Simulation summary

According to DFT-r2SCAN, Sr2Zn2O2SeS in P3m1 (at 300 K) has a size of cubic forces relative to harmonic forces in per cent for classical thermal motion of 22, a percent of heat-carrying phonon scattering due to four-phonon processes of 10 and a percentage of lattice thermal conductivity from wave-like tunnelling of 2.
According to r2SCAN+rVV10, Ca₃S₂Te in P-3m1 (at 600 K) has a size of cubic forces relative to harmonic forces in per cent for classical thermal motion of 26, a percent of heat-carrying phonon scattering due to four-phonon processes of 15 and a percentage of lattice thermal conductivity from wave-like tunnelling of 7.
At the r2SCAN+rVV10 level, EuI₄La in C2/c (at 300 K) shows a size of cubic forces relative to harmonic forces in per cent for classical thermal motion of 21, a percent of heat-carrying phonon scattering due to four-phonon processes of 7 and a percentage of lattice thermal conductivity from wave-like tunnelling of 16.
According to r2SCAN+rVV10, La3AuGeSe7 in P63 (at 600 K) has a size of cubic forces relative to harmonic forces in per cent for classical thermal motion of 27, a percent of heat-carrying phonon scattering due to four-phonon processes of 10 and a percentage of lattice thermal conductivity from wave-like tunnelling of 25.
At the DFT-r2SCAN level, Ba₂F₂GeS₃ in Pnma (at 300 K) shows a size of cubic forces relative to harmonic forces in per cent for classical thermal motion of 20, a percent of heat-carrying phonon scattering due to four-phonon processes of 6 and a percentage of lattice thermal conductivity from wave-like tunnelling of 7.
At the r2SCAN+rVV10 level, RbS₂Sm in R-3m (at 600 K) shows a size of cubic forces relative to harmonic forces in per cent for classical thermal motion of 29, a percent of heat-carrying phonon scattering due to four-phonon processes of 17 and a percentage of lattice thermal conductivity from wave-like tunnelling of 6.
According to DFT-r2SCAN, Cs₄CuK₂O₈Si₂ in P4₂/mnm (at 300 K) has a size of cubic forces relative to harmonic forces in per cent for classical thermal motion of 18, a percent of heat-carrying phonon scattering due to four-phonon processes of 12 and a percentage of lattice thermal conductivity from wave-like tunnelling of 26.
At the DFT-r2SCAN level, TaFeRuGa in F-43m (at 600 K) shows a size of cubic forces relative to harmonic forces in per cent for classical thermal motion of 14, a percent of heat-carrying phonon scattering due to four-phonon processes of 10 and a percentage of lattice thermal conductivity from wave-like tunnelling of 1.
According to DFT-r2SCAN, orthorhombic dineodymium trisulfide (at 300 K) has a size of cubic forces relative to harmonic forces in per cent for classical thermal motion of 16, a percent of heat-carrying phonon scattering due to four-phonon processes of 5 and a percentage of lattice thermal conductivity from wave-like tunnelling of 8.
At the DFT-r2SCAN level, M-type lutetium orthotantalate in C2/c (at 600 K) shows a size of cubic forces relative to harmonic forces in per cent for classical thermal motion of 20, a percent of heat-carrying phonon scattering due to four-phonon processes of 10 and a percentage of lattice thermal conductivity from wave-like tunnelling of 19.
At the r2SCAN+rVV10 level, KPrTe₂ in R-3m (at 300 K) shows a size of cubic forces relative to harmonic forces in per cent for classical thermal motion of 23, a percent of heat-carrying phonon scattering due to four-phonon processes of 12 and a percentage of lattice thermal conductivity from wave-like tunnelling of 2.
According to r2SCAN+U, Ni2GeO4 in Fd-3m (at 600 K) has a size of cubic forces relative to harmonic forces in per cent for classical thermal motion of 22, a percent of heat-carrying phonon scattering due to four-phonon processes of 7 and a percentage of lattice thermal conductivity from wave-like tunnelling of 4.
According to DFT-r2SCAN, AlGa₃O₆ in P-1 (at 600 K) has a size of cubic forces relative to harmonic forces in per cent for classical thermal motion of 19, a percent of heat-carrying phonon scattering due to four-phonon processes of 7 and a percentage of lattice thermal conductivity from wave-like tunnelling of 10.
According to DFT-r2SCAN, AgPdF4 in C2/m (at 300 K) has a size of cubic forces relative to harmonic forces in per cent for classical thermal motion of 23, a percent of heat-carrying phonon scattering due to four-phonon processes of 21 and a percentage of lattice thermal conductivity from wave-like tunnelling of 15.
At the DFT-r2SCAN level, AlGaSe₄Zn in I-4 (at 600 K) shows a size of cubic forces relative to harmonic forces in per cent for classical thermal motion of 26, a percent of heat-carrying phonon scattering due to four-phonon processes of 14 and a percentage of lattice thermal conductivity from wave-like tunnelling of 2.
According to DFT-r2SCAN, AsRhV in Pnma (at 600 K) has a size of cubic forces relative to harmonic forces in per cent for classical thermal motion of 25, a percent of heat-carrying phonon scattering due to four-phonon processes of 7 and a percentage of lattice thermal conductivity from wave-like tunnelling of 5.
At the DFT-r2SCAN level, Cu₂LaO₄ in C2/c (at 300 K) shows a size of cubic forces relative to harmonic forces in per cent for classical thermal motion of 17, a percent of heat-carrying phonon scattering due to four-phonon processes of 3 and a percentage of lattice thermal conductivity from wave-like tunnelling of 2.
At the DFT-r2SCAN level, Nb2Ir2InSb in I-42d (at 600 K) shows a size of cubic forces relative to harmonic forces in per cent for classical thermal motion of 18, a percent of heat-carrying phonon scattering due to four-phonon processes of 7 and a percentage of lattice thermal conductivity from wave-like tunnelling of 5.
At the DFT-r2SCAN level, AlNZr₃ in Cmcm (at 600 K) shows a size of cubic forces relative to harmonic forces in per cent for classical thermal motion of 18, a percent of heat-carrying phonon scattering due to four-phonon processes of 6 and a percentage of lattice thermal conductivity from wave-like tunnelling of 2.
At the DFT-r2SCAN level, NaSr3Gd(PO4)3F in P-3 (at 300 K) shows a size of cubic forces relative to harmonic forces in per cent for classical thermal motion of 14, a percent of heat-carrying phonon scattering due to four-phonon processes of 13 and a percentage of lattice thermal conductivity from wave-like tunnelling of 31.
At the DFT-r2SCAN level, AlPd₂ in Pnma (at 300 K) shows a size of cubic forces relative to harmonic forces in per cent for classical thermal motion of 19, a percent of heat-carrying phonon scattering due to four-phonon processes of 9 and a percentage of lattice thermal conductivity from wave-like tunnelling of 6.
At the r2SCAN+rVV10 level, Rb2Mn3S4 in Ibam (at 300 K) shows a size of cubic forces relative to harmonic forces in per cent for classical thermal motion of 22, a percent of heat-carrying phonon scattering due to four-phonon processes of 14 and a percentage of lattice thermal conductivity from wave-like tunnelling of 8.
At the r2SCAN+U level, AuCuNiO₄ in Imma (at 600 K) shows a size of cubic forces relative to harmonic forces in per cent for classical thermal motion of 26, a percent of heat-carrying phonon scattering due to four-phonon processes of 10 and a percentage of lattice thermal conductivity from wave-like tunnelling of 13.
At the r2SCAN+U level, O₄TiV₂ in Fd-3m (at 600 K) shows a size of cubic forces relative to harmonic forces in per cent for classical thermal motion of 25, a percent of heat-carrying phonon scattering due to four-phonon processes of 14 and a percentage of lattice thermal conductivity from wave-like tunnelling of 6.